Computed values

In experiments on InS (β, orthorhombic), the smallest direct gap is 2.58 eV. In experiments on InS (β, orthorhombic, Pnnm), the band gap is 2.07 eV (indirect). DFT-HSE06 gives InS (P6$_{3}$/mmc, hexagonal) a calculated smallest valence-to-conduction band separation at the same k-point of 1.70 eV and a calculated E$_{g}$^SOC of 1.70 eV.

DFT-r2SCAN gives CaTiTeO$_{6}$ (P312, trigonal) an unsigned quadrupole coupling constant (QCC) of Ti of 13.1 MHz, a highest-frequency Ti NQR line of 2.80 MHz, a principal EFG component V$_{zz}$ at the Te site of 1.40 ×10²¹ V/m², a Te quadrupolar asymmetry parameter η$_{Q}$ of 0.00, a principal EFG component V$_{zz}$ at the O site of 9.15 ×10²¹ V/m² and an O quadrupolar asymmetry parameter η$_{Q}$ of 0.30.

r2SCAN+U gives SrYCr2O8 (F222) an electron effective mass along the a axis of 2.6 mₑ, a m$_{e}$*[010] of 2.8 mₑ and an electron effective mass along the c axis of 5.7 mₑ.

r2SCAN+U predicts that Bi$_{2}$CoSnO$_{6}$ (P2$_{1}$/c, monoclinic) has a conduction-band effective mass of 4.00 mₑ.

DFT-r2SCAN predicts that GdIn$_{3}$ (Pm$\bar{3}$m, cubic) has a mean atoms-in-molecules (AIM) charge on Gd of 1.28 e and a mean atoms-in-molecules (AIM) charge on In of -0.43 e.

DFT-r2SCAN predicts that Ni3Ga2Al (P4/mmm) has an average Bader volume per Ni atom of 13.9 Å3, an average Bader volume per Ga atom of 11.9 Å3 and an average Bader volume per Al atom of 5.8 Å3.

r2SCAN+rVV10 predicts that K2GaSb2 (Pnma) has a mean atoms-in-molecules (AIM) charge on K of 0.77 e, a mean atoms-in-molecules (AIM) charge on Ga of 0.07 e and a mean atoms-in-molecules (AIM) charge on Sb of -0.81 e.

r2SCAN+rVV10 predicts that PuO$_{2}$(SeO$_{3}$) (P2$_{1}$/m, monoclinic) has a shortest Se–O distance of 1.71 Å and a shortest Pu–O distance of 1.74 Å.

DFT-r2SCAN predicts that Hf$_{2}$TaNi (P4/mmm, tetragonal) has an unsigned quadrupole coupling constant (QCC) of Ta of 139 MHz, a highest-frequency Ta NQR line of 29.8 MHz, a principal EFG component V$_{zz}$ at the Ni site of -2.04 ×10²¹ V/m², a Ni quadrupolar asymmetry parameter η$_{Q}$ of 0.00, an unsigned quadrupole coupling constant (QCC) of Ni of 7.98 MHz and a highest-frequency Ni NQR line of 3.99 MHz.

r2SCAN+rVV10 gives C3H5N9O4 (P21/m) an energy spacing of the two uppermost valence bands of 0.15 eV.

DFT-r2SCAN predicts that HfTaW4 (F-43m) has an atomic volume of 17.7 A^3/atom.

r2SCAN+U gives VO (Pmmn, orthorhombic) a mean atoms-in-molecules (AIM) charge on V of 1.47 e and a mean atoms-in-molecules (AIM) charge on O of -1.47 e.

DFT-r2SCAN gives CaMgRh (Pnma, orthorhombic) an average Bader volume per Ca atom of 14.4 Å3, an average Bader volume per Mg atom of 8.0 Å3 and an average Bader volume per Rh atom of 40.6 Å3.

DFT-r2SCAN predicts that Zn4SeS3 (R3m) has an ab-plane hole mass of 0.61 mₑ and a hole effective mass along the c axis of 29 mₑ.

DFT-r2SCAN predicts that ZrCuGeP (P4/nmm, tetragonal) has a density of states at the Fermi energy of 0.12 per eV per atom.

DFT-HSE06 predicts that BiTiTaO6 (P-31c) has a calculated band gap E$_{g}$ of 2.98 eV.

DFT-r2SCAN gives Ba$_{3}$MgGe$_{2}$O$_{8}$ (P$\bar{3}$, trigonal) an energy spacing of the two uppermost valence bands of 0.02 eV.

r2SCAN+U predicts that MgFeO(BO3) (Pnma) has a second-order elastic constant C$_{11}$ of 307 GPa, a second-order elastic constant C$_{12}$ of 82.1 GPa, a second-order elastic constant C$_{13}$ of 102 GPa, a second-order elastic constant C$_{22}$ of 244 GPa, a second-order elastic constant C$_{23}$ of 91.5 GPa and a second-order elastic constant C$_{33}$ of 315 GPa.

DFT-r2SCAN gives Sr$_{10}$MgRu$_{4}$O$_{20}$ (I4/m, tetragonal) a mean atoms-in-molecules (AIM) charge on Sr of 1.60 e, a mean atoms-in-molecules (AIM) charge on Mg of 1.75 e, a mean atoms-in-molecules (AIM) charge on Ru of 1.96 e and a mean atoms-in-molecules (AIM) charge on O of -1.28 e.

DFT-r2SCAN gives Sc$_{4}$Ta$_{2}$Ge$_{3}$C$_{3}$ (C2/c, monoclinic) a Sc 3d orbital occupancy per atom of 1.8, a normalized first moment of the occupied Sc 3d projected density of states about E$_{F}$ of -2.56 eV, a Ta 5d orbital occupancy per atom of 3.8, a Ge 4s orbital occupancy per atom of 1.5, a normalized first moment of the occupied Ge 4s projected density of states about E$_{F}$ of -8.59 eV and a Ge 4p orbital occupancy per atom of 2.9.

DFT-r2SCAN predicts that HoB$_{2}$C$_{2}$ (P4/mbm, tetragonal) (remark: metallic, and in good metals electrons carry most of the heat) has an electronic heat conductivity λ$_{e}$ at room temperature by the Wiedemann–Franz–Lorenz law of 43 W/m-K, a bulk modulus divided by modulus of rigidity of 1.41, a longitudinal acoustic velocity of 7.29 km/s, a shear-wave speed c$_{s}$ of 4.40 km/s, a v$_{m}$ of 4.86 km/s, a Debye temperature (Θ$_{D}$) of 672 K and an amorphous limit of the lattice thermal conductivity of 1.9 W/m-K.

DFT-r2SCAN predicts that VCrCo$_{2}$ (P4/mmm, tetragonal) has an interband ε$_{2}$ at 0.5 eV of 48, an interband ε$_{2}$ at 0.75 eV of 38, an interband ε$_{2}$ at 1 eV of 26, an interband ε$_{2}$ at 1.25 eV of 22, an interband ε$_{2}$ at 1.5 eV of 25 and an interband ε$_{2}$ at 2 eV of 31.

DFT-r2SCAN gives Sr$_{3}$Cu$_{4}$Ag$_{2}$ (C2/m, monoclinic) a principal EFG component V$_{zz}$ at the Ag site of 8.70 ×10²¹ V/m² and an Ag quadrupolar asymmetry parameter η$_{Q}$ of 0.17.

DFT-r2SCAN gives Y$_{4}$Zr$_{3}$O$_{12}$ (P$\bar{1}$, triclinic) an incompressibility of 171 GPa.

DFT-r2SCAN predicts that Na5Cu3(PO4)4 (P-1) has a 3d-projected local density of states at the Fermi level per eV per copper atom of 0.33, a 3p-projected local density of states at the Fermi level per eV per phosphorus atom of 0.003 and a 2p-projected local density of states at the Fermi level per eV per oxygen atom of 0.060.

DFT-r2SCAN gives Ca$_{2}$Sc$_{4}$Sb$_{3}$O$_{2}$ (I4/mmm, tetragonal) an O 2p orbital occupancy per atom of 5.0 and a normalized first moment of the occupied O 2p projected density of states about E$_{F}$ of -5.97 eV.

DFT-HSE06 gives Na$_{3}$InV$_{2}$O$_{8}$ (C2/m, monoclinic) a calculated smallest valence-to-conduction band separation at the same k-point of 5.08 eV and a calculated E$_{g}$^SOC of 4.89 eV.

DFT-r2SCAN predicts that LaNiPt$_{2}$Al$_{4}$ (R$\bar{3}$m, rhombohedral) has a 5d-projected local density of states at the Fermi level per eV per lanthanum atom of 1.12, a 4f-projected local density of states at the Fermi level per eV per lanthanum atom of 0.091, a 3d-projected local density of states at the Fermi level per eV per nickel atom of 0.84, a 5d-projected local density of states at the Fermi level per eV per platinum atom of 0.29 and a 3p-projected local density of states at the Fermi level per eV per aluminum atom of 0.35.

DFT-r2SCAN gives Mn2NiGaC (P4/mmm) a Mn 3d orbital occupancy per atom of 5.6, a normalized first moment of the occupied Mn 3d projected density of states about E$_{F}$ of -2.74 eV, a Ni 3d orbital occupancy per atom of 8.7, a normalized first moment of the occupied Ni 3d projected density of states about E$_{F}$ of -2.23 eV, a Ga 4s orbital occupancy per atom of 1.3 and a normalized first moment of the occupied Ga 4s projected density of states about E$_{F}$ of -7.29 eV.

DFT-r2SCAN gives Ni$_{2}$B (I4/mcm, tetragonal) a mean atoms-in-molecules (AIM) charge on Ni of 0.10 e and a mean atoms-in-molecules (AIM) charge on B of -0.20 e.

r2SCAN+rVV10 gives MgIn$_{2}$S$_{4}$ (R$\bar{3}$m, rhombohedral) an n-type DOS effective mass of 0.21 mₑ, an effective conduction band density of states (300 K) of 2.4e+18 cm⁻³, an energy of the next conduction band above the lowest one of 0.84 eV, a m$_{h}$* of 3.1 mₑ, a hole DOS effective mass of 8.4 mₑ and a valence band effective density of states N$_{v}$ at room temperature of 6.1e+20 cm⁻³.

DFT-r2SCAN gives TaNi$_{2}$Ir (Amm2, orthorhombic) an average Bader volume per Ta atom of 12.1 Å3, an average Bader volume per Ni atom of 11.6 Å3 and an average Bader volume per Ir atom of 17.1 Å3.